Computed values

Formula; System; Method; Remark; Result
α-cristobalite SiO2(101) with 4.9 F per nm²; etch step (*O)3SiF + HCl(g) → (*O)2SiClF + *OH (HCl breaking the Si-O back bond), 1.63 nm² cell; HSE06-D3(BJ)//r2SCAN+rVV10 with a CCSD(T) cluster correction; r2SCAN+rVV10 missed its lab check on barriers; "energy barrier from the adsorbed reactants to the transition state 1.71 eV; transition-state energy relative to the separated reactants 1.53 eV; back-reaction barrier 0.61 eV; effective activation energy Ea,eff (greatest rise from any state to any later state) 1.71 eV"
amorphous InGaZnO4 with a low mass density of 5.53 g cm⁻³; Zn atom (bonded to 4 O at 1.88 to 2.03 Å), sample 2, generated by quenching, no defect introduced; HSE06 on r2SCAN geometries; "such values missed their lab check; a learned potential made the glass"; ⁶⁷Zn NQCC (C_Q) -26.5 MHz
180° (100) domain wall of tetragonal PbTi0.583Zr0.417O3; one randomly generated configuration with 180 sites; PBEsol on r2SCAN+rVV10 geometries; not checked against measurements; areal energy density of the domain wall 132 mJ/m²
cyclo-C(CH3)(NCH3)N(CH3)SiH adsorbed on Co(0001); -; optB88-vdW//rev-vdW-DF2; "the same calculation in rev-vdW-DF2 missed its lab check; some starts fell apart, so it may be short-lived"; ΔE_form (ref. CH4(g), NH3(g), SiH4(g), H2(g)) 2.96 eV
clean Ru(0001) surface; "reaction Ru(chd)(CO)3 → C9H7O3Ru* + H* (by C-H scission; Ru(chd)(CO)3 = tricarbonyl(1,3-cyclohexadiene)ruthenium) at a full inhibitor layer of acetylacetone (enol) (bound by Hacac → C5H7O2* + ½ H2; 2.5 per nm²), less one molecule per cell,, 1.57 nm² supercell"; r2SCAN+rVV10; -; "reacting C-H distance at the transition state 1.46 angstrom; reacting H-Ru distance at the transition state 1.80 angstrom; reacting C-Ru distance at the transition state 2.21 angstrom"
amorphous HfO2 with 6.7 OH per nm²; "reaction O-H* + Hf(NEtMe)4 → O-Hf(NEtMe)3* + HNEtMe (Hf(NEtMe)4 = tetrakis(ethylmethylamido)hafnium) at a full inhibitor layer of acetylacetone (enol) (bound by Hacac + OH* → C5H7O2* + H2O; 3.3 per nm²), 1.19 nm² cell, gas at 10 Pa"; transition-state theory on optB88-vdW//r2SCAN+rVV10; "not checked against measurements; a surface atom is drawn up, over an unknown barrier; an unconfirmed saddle; crowded by its periodic images; one patch of a glass that a learned potential made; with estimated vibrations"; "Arrhenius activation energy of the reaction from the adsorbed state at 250 °C 1.90 eV; log10(k/s⁻¹) from the adsorbed state at 250 °C -9.0"
otherwise hydrogen-covered silicon (110) face; "band of the Si-Si stretch of SiH3 bonded to Si (mixed with the motion of the slab's own bonds; Si-Si stretch of SiH2 bonded to two Si; one mode per cell) at the reacting site before the step Si2H5* → SiH* + SiH4(g) (at two bonded surface atoms (Si-Si2H5 and Si-H)), cell area 1.3 nm²"; r2SCAN+rVV10; "not checked against measurements; this method's intensities are noisy on Si and Ge, and weak ones by twofold or more; less sure, as it couples to atoms that were held"; IR intensity per cell with the field normal to the surface 0.3 km/mol
Mo(cyclo[C(CHCH3)CHCHCHCHCH])(PhEt) adsorbed on Mo(110) precovered with 4.6 CN per nm²; 1.75 nm² cell, PhEt: ethylbenzene; rev-vdW-DF2; "this method missed its lab check on clean surfaces; it binds differently on the clean surface"; ΔΔE_ads vs. clean surface (positive = weaker binding) 3.23 eV